Calculated properties

r2SCAN predicts that hexagonal Ho2ScHfB8 in P6/mmm has an average volume per atom of 10.9 Å³ per atom.